DFT results

[PBEsol] Na₂SnGeBr₆ in R3, no. 146 (remark: without LO-TO splitting): top zone-centre optical mode = 170 cm⁻¹